| crystal | space group | system | functional | remark | result | experimental value |
|---|---|---|---|---|---|---|
| CoHf₃ | Cmcm | - | HSE06 | - | density of electronic states g(E) within roughly 0.2 eV on either side of the Fermi level 0.877 states/eV per atom | - |
| AgF₂ | Cmce | +1.5% biaxial strain parallel to (010) | rVV10 | - | density of electronic states g(E) within roughly 0.2 eV on either side of the Fermi level 0.611 states/eV per atom; strain energy E_s 2.521 meV per atom; direction-averaged in-plane stress σ_ip (positive for tension) 1.945 GPa | - |
| AgAl | Cmcm | - | SG4 | - | density of electronic states g(E) within roughly 0.2 eV on either side of the Fermi level 0.271 states/eV per atom; average Fermi velocity 10.68 10⁵ m/s | - |
| PtTiV₃Zr | R3m | - | vdW-DF-C09 | - | density of electronic states g(E) within roughly 0.2 eV on either side of the Fermi level 0.879 states/eV per atom | - |
| FeCo3 | Pm-3m | - | PBEsol | doubtful | density of electronic states g(E) within roughly 0.2 eV on either side of the Fermi level 1.012 states/eV per atom; degree of spin polarisation around E_F -66.65 %; largest on-site spin moment 2.575 μ_B | - |
| CoNi₅ | P6̄2m | - | MS-B86bl | - | density of electronic states g(E) within roughly 0.2 eV on either side of the Fermi level 1.301 states/eV per atom; degree of spin polarisation around E_F -76.44 %; largest on-site spin moment 1.967 μ_B | - |
| OTiY₃ | Pm3̄m | using the Y₃ZrO cell parameters | PBEsol | - | density of electronic states g(E) within roughly 0.2 eV on either side of the Fermi level 1.313 states/eV per atom; degree of spin polarisation around E_F 8.14 %; G_Hill 38.45 GPa; isotropic Young's modulus in the Voigt–Reuss–Hill (VRH) scheme 96.54 GPa; C11 95.80 GPa; C12 50.73 GPa | - |
| FeNi₃ | Pmmn | -3% biaxial strain parallel to (001) | PBEsol | doubtful: the average over energy may be far from the value at the Fermi level itself, and can even change the other way | density of electronic states g(E) within roughly 0.2 eV on either side of the Fermi level 0.781 states/eV per atom | - |
| AlCo₂Mo₂ | Immm | using the Ti₂Co₂Al cell parameters | r2SCAN | - | density of electronic states g(E) within roughly 0.2 eV on either side of the Fermi level 0.905 states/eV per atom | - |
| Cd₂P₄PbSi | I4̄2m | using the Cd₂PbSiAs₄ cell parameters | LDA | - | density of electronic states g(E) within roughly 0.2 eV on either side of the Fermi level 0.247 states/eV per atom | - |
| CsDyO₂ | R3̄m | - | OFR2 | doubtful: the average over energy may be far from the value at the Fermi level itself, and can even change the other way | density of electronic states g(E) within roughly 0.2 eV on either side of the Fermi level 1.090 states/eV per atom | - |
| Pt₂S₂Se₄Sn | P3m1 | +2.4% strain along [11̄00], no Poisson relaxation | vdW-DF | - | density of electronic states g(E) within roughly 0.2 eV on either side of the Fermi level 0.113 states/eV per atom | - |
| RhRu₇ | Fm3̄m | - | WC | - | density of electronic states g(E) within roughly 0.2 eV on either side of the Fermi level 1.018 states/eV per atom | - |
| GeSSc₂ | P3m1 | - | LDA | - | density of electronic states g(E) within roughly 0.2 eV on either side of the Fermi level 0.649 states/eV per atom | - |
| Te₄V₂Zr | C2/m | - | AM05 | - | density of electronic states g(E) within roughly 0.2 eV on either side of the Fermi level 0.890 states/eV per atom; largest on-site spin moment 1.684 μ_B | - |
| TaPtSe3Te | Cm | -1% biaxial strain in the (100) plane | rev-vdW-DF2 | - | density of electronic states g(E) within roughly 0.2 eV on either side of the Fermi level 0.576 states/eV per atom; strain energy E_s 1.751 meV per atom; direction-averaged in-plane stress σ_ip (positive for tension) -1.241 GPa | - |
| Ti2Ni4ZnAl | P-3m1 | - | HSE06 | - | density of electronic states g(E) within roughly 0.2 eV on either side of the Fermi level 0.631 states/eV per atom | - |
| GePt₃ | I4/mcm | external pressure of 6 GPa | OFR2 | doubtful: the average over energy may be far from the value at the Fermi level itself, and can even change the other way | density of electronic states g(E) within roughly 0.2 eV on either side of the Fermi level 0.246 states/eV per atom | - |
| C₂CrMo | P6̄m2 | - | HSE06 | - | density of electronic states g(E) within roughly 0.2 eV on either side of the Fermi level 0.208 states/eV per atom; average Fermi velocity 4.507 10⁵ m/s; G_Hill 266.1 GPa; isotropic Young's modulus in the Voigt–Reuss–Hill (VRH) scheme 649.8 GPa; C11 667.9 GPa; C12 234.2 GPa | - |
| CoLa₅Sn | P4/mmm | -3.6% biaxial strain parallel to (001) | r2SCAN-L | doubtful | density of electronic states g(E) within roughly 0.2 eV on either side of the Fermi level 1.174 states/eV per atom | - |
| AuZn | P4/mmm | using the TaAu cell parameters | HSE06 | - | density of electronic states g(E) within roughly 0.2 eV on either side of the Fermi level 0.250 states/eV per atom; average Fermi velocity 13.55 10⁵ m/s; G_Hill 13.66 GPa; isotropic Young's modulus in the Voigt–Reuss–Hill (VRH) scheme 38.64 GPa; C11 135.2 GPa; C12 49.31 GPa | - |
| In₃Pd₄Sn₂ | C2/m | - | HISS | - | density of electronic states g(E) within roughly 0.2 eV on either side of the Fermi level 0.268 states/eV per atom | - |
| USiS | P4/nmm | +2.4% biaxial strain in the (001) plane | LDA | - | density of electronic states g(E) within roughly 0.2 eV on either side of the Fermi level 1.773 states/eV per atom; degree of spin polarisation around E_F 61.41 %; largest on-site spin moment 1.338 μ_B; strain energy E_s 22.00 meV per atom; direction-averaged in-plane stress σ_ip (positive for tension) 7.640 GPa | - |
| InLuSn₂ | P4/nmm | - | HSE06 | - | density of electronic states g(E) within roughly 0.2 eV on either side of the Fermi level 0.373 states/eV per atom | - |
| B₄Ni₂Ta | Immm | external pressure of 1.5 GPa | HSE03 | - | density of electronic states g(E) within roughly 0.2 eV on either side of the Fermi level 0.279 states/eV per atom | - |
| Ag₅Ta | P6̄2m | - | revTPSS | - | density of electronic states g(E) within roughly 0.2 eV on either side of the Fermi level 0.434 states/eV per atom | - |
| GeIn₃Mg₄ | P4/mmm | - | PBEsol | doubtful | density of electronic states g(E) within roughly 0.2 eV on either side of the Fermi level 0.387 states/eV per atom | - |
| EuO₆SrTi₂ | I4̄2m | +0.75% biaxial strain parallel to (001) | PBEsol | - | density of electronic states g(E) within roughly 0.2 eV on either side of the Fermi level 1.084 states/eV per atom; degree of spin polarisation around E_F 87.14 %; largest on-site spin moment 6.435 μ_B; strain energy E_s 1.159 meV per atom; direction-averaged in-plane stress σ_ip (positive for tension) 2.403 GPa | - |
| CoNi₃ | P6̄m2 | +1.5% biaxial strain parallel to (0001) | r2SCAN | - | density of electronic states g(E) within roughly 0.2 eV on either side of the Fermi level 1.213 states/eV per atom; average Fermi velocity 2.902 10⁵ m/s; degree of spin polarisation around E_F -76.46 %; largest on-site spin moment 2.006 μ_B; strain energy E_s 6.871 meV per atom; direction-averaged in-plane stress σ_ip (positive for tension) 6.582 GPa | unstrained CoNi3 (Fm-3m): ordered moment = 1.9 μB (for Co, neutron diffraction) |
| As₂Na₂OSc₂ | I4/mmm | ε_[001] = +2.4%, uniaxial | r2SCAN | - | density of electronic states g(E) within roughly 0.2 eV on either side of the Fermi level 0.061 states/eV per atom; strain energy E_s 2.432 meV per atom; σ (uniaxial, tension positive) 1.646 GPa | - |
| AsLa₄PTe₂ | Pmm2 | -3% biaxial strain parallel to (001) | EV93 | - | density of electronic states g(E) within roughly 0.2 eV on either side of the Fermi level 0.359 states/eV per atom | - |
| Ni₄Rh | I4/mmm | +1% biaxial strain parallel to (001) | PBEsol | - | density of electronic states g(E) within roughly 0.2 eV on either side of the Fermi level 1.669 states/eV per atom; degree of spin polarisation around E_F -52.15 %; largest on-site spin moment 0.664 μ_B; orbital moment of the most magnetic element 0.052 μ_B; strain energy E_s 1.846 meV per atom; direction-averaged in-plane stress σ_ip (positive for tension) 2.543 GPa | - |